Relaxed structures from a DFT study of a free-standing (101) film of 6 cation layers cut from tetragonal (P42/nmc) ZrO2; indexed on a 3.6 × 3.6 × 5.2 Å cell, with 2 H2O taken up on each face, doped with 1 Ge for Zr per 45 Å² cell

They can include metastable forms, forms that only their symmetry keeps from distorting, and reference structures, such as a clean host or a free molecule. Many lattices were held, and may come from another functional. Learned potentials proposed many of the starting structures, and made any amorphous part.

A film (1 Ge, 8 H, 52 O and 23 Zr atoms), relaxed in r2SCAN+rVV10:
84
Lattice="7.1895 0 0 3.5947 6.3247 0 0 0 34.3" pbc="T T F"
H 1.796 2.326 6.983
H 5.391 2.327 6.983
O 1.803 1.445 7.365
O 5.398 1.446 7.364
H 3.596 0.098 7.607
H 7.193 0.099 7.606
O 3.597 6.219 8.552
O 7.193 6.218 8.552
O 5.394 3.634 8.967
O 8.989 3.634 8.967
Zr 1.8 1.344 9.369
Zr 5.395 1.344 9.367
Zr 3.596 4.388 9.655
Zr 7.191 4.388 9.656
O 3.597 2.135 10.076
O 7.192 2.135 10.075
O 5.394 5.819 10.441
O 8.989 5.82 10.441
O 3.596 4.309 11.654
O 7.191 4.309 11.655
O 1.8 1.619 11.997
O 5.395 1.619 11.998
Zr 5.394 5.665 12.503
Zr 8.989 5.666 12.503
Zr 3.597 2.427 12.587
Zr 7.192 2.426 12.591
O 3.597 0.155 13.124
O 7.192 0.153 13.126
O 5.393 3.793 13.446
O 8.989 3.793 13.446
O 3.596 2.306 14.63
O 7.191 2.305 14.63
O 5.397 5.929 14.942
O 8.986 5.929 14.942
Zr 3.597 0.434 15.546
Zr 7.192 0.43 15.549
Zr 5.392 3.629 15.499
Zr 8.992 3.629 15.499
O 3.597 4.468 16.098
O 7.192 4.46 16.112
O 1.797 1.757 16.419
O 5.394 1.757 16.419
O 3.596 0.281 17.599
O 7.191 0.28 17.601
O 5.387 3.898 17.914
O 8.996 3.898 17.914
Zr 1.795 1.606 18.474
Zr 5.398 1.606 18.474
Zr 3.597 4.735 18.538
Zr 7.192 4.73 18.497
O 3.596 2.423 19.087
O 7.191 2.441 19.071
O 5.38 6.057 19.387
O 9.001 6.057 19.387
O 3.596 4.558 20.594
O 7.191 4.577 20.552
O 1.769 1.884 20.907
O 5.423 1.884 20.907
Zr 5.428 5.925 21.43
Zr 8.953 5.924 21.429
Zr 3.596 2.675 21.513
Zr 7.191 2.73 21.539
O 3.596 0.45 21.933
O 7.19 0.35 22.096
O 5.491 4.064 22.38
O 8.891 4.064 22.379
O 3.596 2.611 23.534
O 7.19 2.388 23.659
O 1.775 0.116 23.886
O 5.417 0.115 23.888
Ge 7.191 0.567 24.132
Zr 5.377 3.993 24.389
Zr 9.005 3.995 24.389
Zr 3.595 0.826 24.79
O 3.597 4.928 24.822
O 7.19 4.807 24.855
O 2.158 2.412 25.65
O 5.033 2.411 25.65
O 7.191 0.992 25.947
H 1.388 1.937 26.041
H 5.803 1.936 26.042
H 7.192 0.158 26.431
O 3.593 0.325 26.703
H 3.593 1.067 27.317

A film (1 Ge, 8 H, 52 O and 23 Zr atoms), relaxed in r2SCAN+rVV10:
84
Lattice="7.1895 0 0 3.5947 6.3247 0 0 0 34.1" pbc="T T F"
H 5.393 2.327 7.022
H 1.797 2.366 7.01
O 1.796 1.478 7.375
O 5.392 1.453 7.42
H 3.617 0.119 7.639
H 7.15 0.119 7.639
O 3.609 6.237 8.583
O 7.169 6.238 8.583
O 5.388 3.649 9.013
O 8.984 3.658 8.988
Zr 1.794 1.36 9.375
Zr 5.389 1.367 9.428
Zr 3.589 4.408 9.688
Zr 7.188 4.408 9.688
O 3.581 2.155 10.109
O 7.196 2.154 10.109
O 5.387 5.843 10.475
O 8.982 5.834 10.473
O 3.587 4.329 11.687
O 7.189 4.329 11.687
O 1.795 1.631 12.05
O 5.389 1.641 12.011
Zr 5.388 5.69 12.535
Zr 8.984 5.673 12.54
Zr 3.592 2.446 12.618
Zr 7.187 2.446 12.622
O 3.598 0.171 13.162
O 7.18 0.173 13.157
O 5.389 3.808 13.469
O 8.98 3.811 13.487
O 3.595 2.325 14.659
O 7.181 2.324 14.665
O 5.387 5.945 14.962
O 8.985 5.939 14.979
Zr 5.389 3.636 15.519
Zr 7.186 0.448 15.577
Zr 3.592 0.45 15.566
Zr 8.982 3.646 15.553
O 3.602 4.478 16.141
O 7.175 4.486 16.139
O 1.798 1.758 16.442
O 5.384 1.77 16.445
O 3.609 0.302 17.632
O 7.168 0.296 17.629
O 5.396 3.875 17.943
O 8.977 3.93 17.922
Zr 1.806 1.571 18.5
Zr 5.377 1.623 18.506
Zr 3.611 4.738 18.541
Zr 7.166 4.751 18.536
O 7.214 2.441 19.111
O 3.566 2.464 19.091
O 8.981 6.021 19.4
O 5.389 6.06 19.398
O 3.744 4.585 20.608
O 7.026 4.579 20.617
O 5.371 1.92 20.845
O 1.814 1.76 20.921
Zr 7.214 2.679 21.411
Zr 9.011 5.9 21.401
Zr 3.563 2.698 21.557
Zr 5.37 5.892 21.56
O 3.698 0.359 22.12
O 7.1 0.43 22.075
O 9.035 4.046 22.194
O 5.256 3.944 22.607
O 7.484 2.57 23.401
O 3.158 2.397 23.548
O 1.75 0.077 23.775
O 9.099 5.889 24.127
Zr 8.949 3.784 24.278
Zr 3.667 0.541 24.427
Ge 5.469 3.748 24.381
Zr 7.182 0.847 24.49
O 5.426 2.032 24.816
O 6.943 4.643 24.824
O 3.903 4.256 25.151
O 8.446 2.318 25.688
H 3.936 5.026 25.841
H 1.974 1.885 26.208
O 0.038 0.017 26.39
O 3.327 0.866 26.39
H 4.026 1.217 26.949
H 0.589 0.374 27.09

A film (1 Ge, 8 H, 52 O and 23 Zr atoms), relaxed in r2SCAN+rVV10:
84
Lattice="7.1895 0 0 3.5947 6.3247 0 0 0 34" pbc="T T F"
H 1.794 2.421 6.998
H 5.389 2.372 7.011
O 1.795 1.532 7.36
O 5.389 1.5 7.413
H 3.631 0.171 7.628
H 7.149 0.171 7.628
O 3.613 6.288 8.571
O 7.166 6.288 8.57
O 5.39 3.699 9.003
O 8.984 3.709 8.974
Zr 1.795 1.409 9.359
Zr 5.39 1.418 9.421
Zr 3.591 4.458 9.676
Zr 7.189 4.459 9.675
O 3.581 2.205 10.096
O 7.199 2.205 10.098
O 5.39 5.894 10.462
O 8.984 5.883 10.461
O 3.589 4.379 11.674
O 7.191 4.38 11.675
O 1.795 1.681 12.039
O 5.39 1.693 11.994
Zr 5.391 5.741 12.522
Zr 8.985 5.723 12.529
Zr 3.592 2.496 12.609
Zr 7.187 2.497 12.604
O 3.6 0.224 13.145
O 7.181 0.222 13.148
O 5.388 3.858 13.455
O 8.987 3.861 13.473
O 7.182 2.376 14.645
O 3.597 2.375 14.651
O 5.391 5.995 14.948
O 8.985 5.991 14.965
Zr 5.391 3.687 15.504
Zr 8.987 3.694 15.54
Zr 3.593 0.498 15.563
Zr 7.189 0.502 15.552
O 3.605 4.536 16.128
O 7.178 4.529 16.124
O 1.791 1.809 16.429
O 5.392 1.821 16.431
O 3.599 0.347 17.615
O 7.175 0.355 17.616
O 5.388 3.929 17.927
O 8.992 3.978 17.906
Zr 1.79 1.621 18.491
Zr 5.408 1.678 18.49
Zr 3.614 4.803 18.514
Zr 7.172 4.79 18.525
O 3.573 2.496 19.093
O 7.216 2.513 19.082
O 5.381 6.111 19.395
O 8.985 6.073 19.371
O 3.726 4.636 20.601
O 7.042 4.641 20.589
O 5.411 1.956 20.832
O 1.793 1.819 20.915
Zr 3.586 2.743 21.405
Zr 8.973 5.95 21.37
Zr 7.224 2.75 21.547
Zr 5.415 5.937 21.556
O 7.087 0.401 22.11
O 3.697 0.461 22.104
O 8.909 4.121 22.21
O 5.502 3.985 22.578
O 3.264 2.609 23.371
O 7.623 2.427 23.525
O 1.837 0.133 23.759
O 8.886 5.971 24.174
Zr 8.98 3.854 24.286
Zr 7.118 0.595 24.422
Zr 3.599 0.91 24.415
Ge 5.375 3.834 24.387
O 5.347 2.101 24.818
O 3.849 4.694 24.788
O 6.928 4.387 25.064
O 2.358 2.364 25.663
H 6.89 5.396 26.087
H 1.635 1.952 26.189
O 7.533 0.88 26.402
O 3.404 0.036 26.476
H 2.584 0.271 26.932
H 6.854 1.199 27.002

A film (1 Ge, 8 H, 52 O and 23 Zr atoms), relaxed in r2SCAN+rVV10:
84
Lattice="7.1895 0 0 3.5947 6.3247 0 0 0 34" pbc="T T F"
H 1.817 2.421 7.005
H 5.413 2.38 7.012
O 1.817 1.531 7.367
O 5.413 1.507 7.41
H 3.642 0.175 7.629
H 7.181 0.176 7.63
O 3.633 6.293 8.573
O 7.191 6.292 8.572
O 5.412 3.703 9
O 9.006 3.711 8.979
Zr 1.817 1.411 9.368
Zr 5.412 1.422 9.418
Zr 3.614 4.462 9.676
Zr 7.209 4.463 9.677
O 3.604 2.208 10.101
O 7.219 2.209 10.1
O 5.413 5.897 10.467
O 9.006 5.885 10.457
O 3.616 4.384 11.675
O 7.208 4.384 11.676
O 1.817 1.677 12.038
O 5.412 1.694 11.997
Zr 5.412 5.742 12.535
Zr 9.006 5.723 12.52
Zr 3.611 2.499 12.607
Zr 7.212 2.499 12.605
O 3.629 0.226 13.151
O 7.195 0.223 13.155
O 5.41 3.848 13.456
O 9.009 3.866 13.461
O 7.245 2.377 14.647
O 3.58 2.377 14.652
O 5.414 6.017 14.931
O 9.005 5.958 14.968
Zr 5.409 3.675 15.501
Zr 9.008 3.697 15.535
Zr 3.629 0.494 15.558
Zr 7.194 0.494 15.552
O 3.647 4.545 16.114
O 7.175 4.538 16.118
O 1.814 1.769 16.443
O 5.416 1.819 16.38
O 3.77 0.339 17.635
O 7.054 0.34 17.637
O 9.012 4.026 17.834
O 5.405 3.844 17.936
Zr 1.805 1.618 18.462
Zr 5.42 1.631 18.501
Zr 3.638 4.773 18.519
Zr 7.187 4.765 18.499
O 3.521 2.498 19.074
O 7.298 2.512 19.067
O 5.401 6.098 19.257
O 9.017 5.969 19.599
O 3.927 4.569 20.545
O 6.909 4.587 20.511
O 5.429 2.054 20.632
O 1.796 1.707 20.983
Zr 3.633 2.699 21.334
Zr 7.194 2.735 21.42
Zr 5.431 5.844 21.425
Ge 8.947 5.897 21.392
O 3.859 0.414 21.925
O 8.939 4.205 22.027
O 6.853 0.31 22.055
O 5.524 3.904 22.424
O 7.573 2.424 23.443
O 3.379 2.657 23.365
O 5.427 6.252 23.675
O 8.703 5.878 24.137
Zr 8.951 3.83 24.227
Zr 6.957 0.529 24.36
Zr 5.287 3.827 24.377
Zr 3.539 0.878 24.472
O 5.357 1.903 24.897
O 3.61 4.769 24.879
O 7.097 4.119 25.371
O 2.333 2.352 25.595
H 7.094 4.952 25.967
H 1.595 1.913 26.095
O 3.396 0.052 26.347
O 7.529 0.901 26.287
H 6.86 1.336 26.825
H 2.749 0.341 26.995

A film (1 Ge, 8 H, 52 O and 23 Zr atoms), relaxed in r2SCAN+rVV10:
84
Lattice="7.1895 0 0 3.5947 6.3247 0 0 0 33.9" pbc="T T F"
H 1.815 2.441 6.995
H 5.41 2.39 6.997
O 5.411 1.519 7.399
O 1.816 1.551 7.353
H 3.647 0.19 7.616
H 7.176 0.191 7.617
O 3.635 6.307 8.56
O 7.187 6.307 8.559
O 5.412 3.716 8.988
O 9.006 3.727 8.966
Zr 1.817 1.425 9.353
Zr 5.412 1.437 9.407
Zr 3.614 4.477 9.663
Zr 7.209 4.478 9.663
O 3.603 2.223 10.088
O 7.22 2.223 10.089
O 9.005 5.9 10.444
O 5.412 5.911 10.453
O 3.616 4.399 11.661
O 7.208 4.399 11.663
O 1.816 1.69 12.024
O 5.411 1.709 11.98
Zr 9.005 5.736 12.507
Zr 5.411 5.756 12.521
Zr 3.61 2.513 12.592
Zr 7.212 2.513 12.589
O 3.629 0.241 13.137
O 7.194 0.239 13.14
O 5.409 3.861 13.441
O 9.009 3.879 13.445
O 3.578 2.391 14.637
O 7.245 2.391 14.632
O 5.413 6.031 14.914
O 9.005 5.97 14.951
Zr 3.629 0.507 15.542
Zr 7.194 0.508 15.535
Zr 5.41 3.687 15.486
Zr 9.008 3.708 15.52
O 3.648 4.558 16.1
O 7.175 4.553 16.099
O 1.812 1.781 16.429
O 5.415 1.831 16.362
O 3.77 0.35 17.619
O 7.051 0.352 17.62
O 9.01 4.042 17.814
O 5.407 3.855 17.915
Zr 1.805 1.627 18.45
Zr 5.421 1.641 18.484
Zr 3.639 4.784 18.492
Zr 7.187 4.778 18.482
O 3.523 2.513 19.047
O 7.297 2.525 19.049
O 5.399 6.105 19.237
O 9.011 5.981 19.587
O 3.921 4.582 20.523
O 6.913 4.603 20.493
O 5.427 2.06 20.615
O 1.804 1.717 20.95
Zr 3.634 2.718 21.304
Zr 7.196 2.745 21.403
Zr 5.423 5.845 21.407
Ge 8.952 5.9 21.38
O 3.868 0.419 21.943
O 6.862 0.312 22.033
O 8.931 4.214 22.022
O 5.536 3.917 22.405
O 3.383 2.652 23.32
O 7.579 2.407 23.411
O 5.43 6.283 23.646
O 8.737 5.918 24.109
Zr 8.924 3.854 24.235
Zr 6.983 0.53 24.342
Zr 3.561 0.898 24.344
Zr 5.349 3.82 24.38
O 3.628 4.769 24.839
O 5.365 1.895 24.927
O 7.111 4.203 25.265
O 2.377 2.343 25.548
H 1.652 1.923 26.074
H 6.991 5.36 26.121
O 7.64 0.833 26.285
O 3.289 0.038 26.382
H 2.392 0.177 26.733
H 6.986 1.167 26.905

A film (1 Ge, 8 H, 52 O and 23 Zr atoms), relaxed in r2SCAN+rVV10:
84
Lattice="7.1895 0 0 3.5947 6.3247 0 0 0 34.2" pbc="T T F"
H 1.793 2.35 7.021
H 5.387 2.397 7.016
O 1.79 1.478 7.421
O 5.385 1.507 7.377
H 3.557 0.149 7.641
H 7.213 0.149 7.641
O 3.568 6.266 8.584
O 7.203 6.266 8.584
O 5.386 3.685 8.99
O 8.98 3.676 9.011
Zr 1.791 1.396 9.43
Zr 5.386 1.384 9.377
Zr 3.589 4.436 9.687
Zr 7.183 4.436 9.688
O 3.599 2.182 10.111
O 7.173 2.182 10.111
O 5.385 5.859 10.468
O 8.98 5.87 10.478
O 3.587 4.358 11.686
O 7.184 4.358 11.687
O 1.791 1.669 12.006
O 5.387 1.65 12.049
Zr 5.386 5.696 12.531
Zr 8.98 5.717 12.546
Zr 3.592 2.472 12.617
Zr 7.181 2.472 12.616
O 3.574 0.201 13.161
O 7.198 0.198 13.166
O 5.383 3.84 13.472
O 8.982 3.822 13.467
O 3.623 2.351 14.663
O 7.148 2.351 14.658
O 8.979 5.991 14.941
O 5.388 5.932 14.979
Zr 8.983 3.648 15.512
Zr 5.384 3.671 15.546
Zr 3.574 0.468 15.569
Zr 7.199 0.468 15.564
O 3.555 4.52 16.124
O 7.217 4.512 16.131
O 1.786 1.793 16.391
O 5.389 1.742 16.454
O 3.432 0.313 17.646
O 7.338 0.314 17.648
O 5.38 4 17.845
O 8.988 3.817 17.948
Zr 1.784 1.604 18.513
Zr 5.398 1.593 18.473
Zr 3.566 4.748 18.531
Zr 7.207 4.739 18.511
O 3.683 2.469 19.09
O 7.094 2.488 19.078
O 8.989 6.074 19.267
O 5.375 5.941 19.61
O 7.487 4.558 20.525
O 1.772 2.027 20.641
O 3.277 4.542 20.554
O 5.413 1.683 20.999
Zr 3.569 2.672 21.347
Zr 7.2 2.71 21.429
Zr 8.964 5.82 21.436
Ge 5.446 5.873 21.404
O 3.348 0.394 21.917
O 5.453 4.179 22.036
O 0.349 0.282 22.069
O 8.886 3.87 22.431
O 3.839 2.627 23.384
O 6.832 2.412 23.465
O 8.959 6.22 23.675
O 5.703 5.857 24.124
Zr 5.442 3.815 24.236
Zr 7.462 0.529 24.371
Zr 9.116 3.808 24.384
Zr 3.688 0.848 24.496
O 1.861 1.885 24.895
O 3.6 4.753 24.9
O 7.306 4.124 25.379
O 4.881 2.35 25.629
H 7.268 4.894 26.026
H 5.601 1.887 26.129
O 6.857 0.801 26.281
O 3.81 0.055 26.385
H 6.501 0.054 26.77
H 3.831 0.584 27.184

A film (1 Ge, 8 H, 52 O and 23 Zr atoms), relaxed in r2SCAN+rVV10:
84
Lattice="7.1895 0 0 3.5947 6.3247 0 0 0 34" pbc="T T F"
H 1.803 2.357 7.012
H 5.397 2.411 7.008
O 1.788 1.486 7.414
O 5.415 1.52 7.366
H 3.561 0.165 7.634
H 7.233 0.152 7.63
O 3.58 6.269 8.572
O 7.214 6.284 8.577
O 5.392 3.696 8.98
O 8.997 3.684 9.006
Zr 1.8 1.404 9.422
Zr 5.401 1.395 9.365
Zr 3.602 4.45 9.689
Zr 7.194 4.444 9.671
O 3.611 2.201 10.085
O 7.184 2.181 10.121
O 5.392 5.868 10.462
O 8.996 5.877 10.463
O 7.193 4.371 11.647
O 3.599 4.357 11.714
O 1.843 1.684 11.994
O 5.356 1.672 12.037
Zr 5.405 5.717 12.53
Zr 8.988 5.727 12.525
Zr 3.598 2.485 12.56
Zr 7.194 2.46 12.644
O 7.201 0.273 12.895
O 3.595 0.153 13.304
O 5.552 3.856 13.492
O 8.836 3.855 13.489
O 3.597 2.457 14.555
O 7.196 2.163 14.803
O 5.146 6.057 14.975
O 9.243 6.059 14.971
Ge 7.194 0.487 15.516
Zr 5.363 3.692 15.533
Zr 9.024 3.691 15.529
Zr 3.599 0.568 15.565
O 7.194 4.653 15.921
O 3.598 4.38 16.276
O 2.078 1.86 16.428
O 5.121 1.86 16.427
O 7.193 0.447 17.323
O 3.6 0.308 17.669
O 5.471 3.947 17.876
O 8.917 3.946 17.878
Zr 1.819 1.677 18.43
Zr 5.379 1.676 18.43
Zr 3.599 4.808 18.433
Zr 7.194 4.788 18.5
O 3.6 2.572 19.008
O 7.194 2.424 19.093
O 5.247 6.116 19.313
O 9.141 6.116 19.314
O 7.194 4.664 20.513
O 3.6 4.612 20.552
O 1.837 1.922 20.845
O 5.362 1.922 20.845
Zr 5.379 5.986 21.373
Zr 9.008 5.987 21.374
Zr 7.194 2.728 21.461
Zr 3.599 2.772 21.461
O 7.194 0.505 21.914
O 3.599 0.432 22.027
O 5.425 4.098 22.305
O 8.964 4.098 22.305
O 3.6 2.608 23.525
O 7.195 2.573 23.523
O 5.362 6.273 23.878
O 9.025 6.274 23.877
Zr 5.397 4.018 24.306
Zr 8.989 4.018 24.306
Zr 3.599 0.721 24.495
Zr 7.194 0.752 24.679
O 3.599 4.759 25.022
O 7.194 4.795 24.958
O 1.738 2.198 25.416
O 5.463 2.198 25.416
H 1.922 1.978 26.34
H 5.277 1.978 26.34
O 3.601 0.696 26.516
O 7.196 0.584 26.669
H 3.599 6.004 26.992
H 7.194 6.175 26.969
